Computed values

Crystal	Space group	Case	Method	Energy of substitution [eV]
Co20Al3B6	Fm-3m	O substituting for B, 1 in 6	r²SCAN+rVV10	0.43
MoPt2Cu intermetallic	P4/mmm	Nb_Mo, sublattice concentration 1/8	HSE06	-1.10